Calculated properties

PBEsol gives the (10-10) Sc₂GeN surface (P6₃/mmc, #194) a surface energy per unit area of 1.37 J/m^2.

DD-RSH-CAM with spin-orbit coupling predicts that CdIn₂F₄ (I4/mmm, #139) has a theoretical smallest vertical gap relative to the band gap E_g, both from DD-RSH-CAM of 0.35 eV.

r2SCAN+rVV10 gives FeNbTe₂ (P2₁/c, #14) (remark: the magnetic order is undecided) a net spin moment of 0.50 μ_B/atom.

r2SCAN+rVV10 gives CuZn₂AlS₄ (I-42m, #121) a net spin moment of 0.00 μ_B/atom.